{"compound": "pristine Ru(10-10)", "system": "MoCl5 adsorbed, 0.92 nm² supercell", "method": "RPBE//r2SCAN+rVV10", "remark": "not checked against measurements; its electronic state is in doubt; r2SCAN+rVV10's magnetism here may be an artefact", "adsorption energy of the intact molecule, negative when bound [eV]": -4.65}
{"compound": "bare Cu(111)", "system": "bis(cyclopentadienyl)nickel adsorbed, 0.88 nm² cell", "method": "r2SCAN+rVV10", "adsorption energy of the intact molecule, negative when bound [eV]": -0.98}
{"compound": "a-Al2O3 (7.2 OH/nm²)", "system": "bis(acetylacetonato)dioxomolybdenum adsorbed on a full inhibitor layer of bis(dimethylamino)dimethylsilane (bound by SiMe2(NMe2)2 + H* → SiC4H12N* + C2H7N; 1.8 per nm²), 1.11 nm² supercell", "method": "optB88-vdW//r2SCAN+rVV10", "remark": "not checked against measurements; crowded by its periodic images; one patch of a glass that a learned potential made; the slab has a lower form", "adsorption energy of the intact molecule, negative when bound [eV]": -1.03}
{"compound": "non-crystalline HfO2 with an areal fluorine density of 6.7 atoms nm⁻²", "system": "MoO2Cl2 adsorbed on a full inhibitor layer of butanethiol (bound by BuSH + F* → C4H9S* + HF; 4.2 per nm²), 1.19 nm² supercell", "method": "optB88-vdW//r2SCAN+rVV10", "remark": "not checked against measurements; one patch of a glass that a learned potential made; the slab has a lower form", "adsorption energy of the intact molecule, negative when bound [eV]": -0.99}